First-principles data

compound & space group & system & lab value & functional & remark & result \\
\hline
Pt3Sb & I4/mmm & +0.75% shear strain between [100] and [001] & - & PBEsol & - & calculated band-gap energy 0.00 eV \\
ZrOS (zirconium oxysulfide) & P$\bar{4}$m2, tetragonal & at 15 gigapascals & - & GW (G0W0@PBE) & - & calculated band-gap energy 2.56 eV \\
titanium vanadium silicide Ti$_3$VSi$_4$ & Pm, monoclinic & - & - & PET-OMAD-S (machine-learned potential) & without LO-TO splitting & highest-frequency Γ mode without LO–TO splitting 470 cm⁻¹ \\
potassium bismuth hafnium oxide KBiHf$_2$O$_6$ & Amm2, orthorhombic & - & - & PBEsol & - & hole eff. mass (directional harmonic avg.) 1.721 m₀ \\
tetragonal perovskite SRO & I4/mcm, tetragonal & (001)-plane biaxial strain: +1.5%, cell clamped out of plane & unstrained SrRuO3 (perovskite, Pnma): ordered moment = 1.4 μB (for Ru, neutron diffraction) & PBEsol & - & DOS within ~0.2 eV of E$_F$ 0.563 states/eV per atom; spin polarisation near the Fermi level -20.70 %; maximum atom-resolved spin moment 1.121 Bohr magnetons; strain-induced change in total energy 6.241 meV/atom; ⟨σ$_∥$⟩ (tension positive) 5.771 GPa \\
Pd-Cu-Co-Sn compound PdCuCoSn & P3m1, trigonal & - & - & PBEsol & doubtful & DOS within ~0.2 eV of E$_F$ 0.666 states/eV per atom \\
ZrNb7 & P2/m & -1.5% biaxial strain in the (100) plane & - & PBEsol & - & first-shell Nb bond distance (max.) 3.351 Å; out-of-plane strain normal to (100) 2.248 % \\
lithium thallium bismuth selenide LiTl$_2$Bi$_3$Se$_6$ & C2/m, monoclinic & - & - & PET-OMat-S (machine-learned potential) & - & G$_{VRH}$ 15.82 GPa; VRH-averaged elastic modulus E 41.09 GPa; ν$_H$ 0.298; longitudinal wave velocity of the polycrystalline aggregate 2.752 km/s; polycrystalline shear wave velocity 1.476 km/s; Θ$_D$ (elastic) 159.9 K \\
Al$_3$AsSb$_2$ & P3m1, trigonal & - & - & PBEsol+D3 & - & calculated band-gap energy 0.49 eV \\
lithium silver chloride LiAgCl$_2$ & R$\bar{3}$m, rhombohedral & - & - & PBE+D3(BJ) & - & stiffness matrix element C13 35.62 GPa; stiffness matrix element C33 67.03 GPa; stiffness matrix element C44 16.04 GPa; ν$_H$ 0.351; longitudinal wave velocity of the polycrystalline aggregate 3.809 km/s; polycrystalline shear wave velocity 1.824 km/s \\
Fe2RhCo & P4/mmm & - & - & r2SCAN & - & DOS within ~0.2 eV of E$_F$ 0.467 states/eV per atom; average Fermi velocity 4.231 10⁵ m/s; spin polarisation near the Fermi level -48.59 %; maximum atom-resolved spin moment 3.336 Bohr magnetons \\
indium aluminum gallium nitride In$_2$Al$_2$GaN$_5$ & C2, monoclinic & - & - & PBEsol & - & E$_f$ -0.70 eV atom⁻¹ \\
high quartz (silica) & - & - & - & non-SCC DFTB (tight binding) & - & frequency of the lowest Γ-point optical mode (negative values denote imaginary frequencies) -52.47 cm⁻¹ \\
zirconium niobium nitride ZrNb$_2$N$_3$ & P$\bar{3}$m1, trigonal & - & - & PBEsol & - & a-axis lattice constant 3.140 Å; unit-cell parameter c 7.656 Å; mass per unit volume 8.107 g/cm^3; mean distance to the closest neighbouring atom 2.208 Å \\
calcium palladium fluoride CaPdF$_6$ & R$\bar{3}$, rhombohedral & (0001) biaxial strain, ε = -3% & - & HSE06@PBE & - & calculated minimum vertical band gap 4.514 eV \\
tantalum niobium arsenide Ta$_2$Nb$_3$As$_5$ & R$\bar{3}$m, rhombohedral & - & - & PET-OMAD-S (machine-learned potential) & - & compression modulus 152 GPa \\
Pb$_8$S$_6$SeTe & R$\bar{3}$m, rhombohedral & uniaxial strain ε = -0.5% along [0001] & - & WC & doubtful & m$_e$* 0.12 m₀ \\
h-TiAl$_2$ & - & uniaxial strain ε = +1% along [010] & - & PBE & - & DOS within ~0.2 eV of E$_F$ 0.451 states/eV per atom; strain-induced change in total energy 0.872 meV/atom; uniaxial stress (+ tensile, − compressive) 1.765 GPa \\
MgPdTe4 & P21/c & -0.5% biaxial strain in the (010) plane & - & PET-MAD-S 1.6 (machine-learned potential) & - & cell volume per atom 27.3 Å³/atom \\
VSi$_2$ (vanadium disilicide) & I4/mmm, tetragonal & - & - & PBE & - & DOS within ~0.2 eV of E$_F$ 0.415 states/eV per atom; average Fermi velocity 4.928 10⁵ m/s \\
MoSnSe4 & P2/m & - & - & SCAN & - & calculated band-gap energy 0.00 eV \\
Ni (nickel) & Im$\bar{3}$m, cubic & - & Ni (phase not stated): band gap = 0 eV (a metal, no gap) & PBE & - & calculated band-gap energy 0.00 eV \\
hafnium molybdenum nitride HfMoN$_2$ & P$\bar{6}$m2, hexagonal & - & - & PBEsol & - & cell volume per atom 10.7 Å³/atom \\
magnesium zinc oxide MgZnO$_2$ & P3m1, trigonal & - & - & PET-MAD-S 1.6 (machine-learned potential) & - & total-energy difference E − E_Pc 0.35 meV/atom \\
SnSiO$_4$ & Pc, monoclinic & - & - & LDA & - & frequency of the lowest Γ-point optical mode (negative values denote imaginary frequencies) 50.26 cm⁻¹; average ε$_∞$ 2.993; n$_∞$ (orientational average) 1.730 \\
HfMo2N3 & P-6m2 & - & - & SevenNet-l3i5 (machine-learned potential) & without LO-TO splitting & highest-frequency Γ mode without LO–TO splitting 576 cm⁻¹ \\
cesium manganese oxide Cs$_3$Mn$_2$O$_4$ & Fddd, orthorhombic & - & - & r2SCAN & - & maximum atom-resolved spin moment 4.180 Bohr magnetons \\
zirconium titanium platinum silicide Zr$_2$TiPtSi$_4$ & Pm, monoclinic & (001) biaxial strain, ε = -1% & - & PBEsol & - & strain-induced change in total energy 1.319 meV/atom; ⟨σ$_∥$⟩ (tension positive) -1.539 GPa \\
zinc-blende ZnO & - & (110)-plane biaxial strain: -4.5%, cell clamped out of plane & - & PBEsol & - & frequency of the lowest Γ-point optical mode (negative values denote imaginary frequencies) 444.0 cm⁻¹ \\
AlB$_5$N$_6$ & R32, rhombohedral & - & - & PBE+D3(BJ) & - & calculated band-gap energy 3.79 eV \\
Dy$_2$CF$_2$ & P$\bar{3}$m1, trigonal & - & - & WC & - & magnetic moment per atom 2.00 Bohr magnetons per atom \\
TaS$_2$ (tantalum disulfide) & - & free-standing 2D crystal & - & WC & - & frequency of the lowest Γ-point optical mode (negative values denote imaginary frequencies) 222.0 cm⁻¹ \\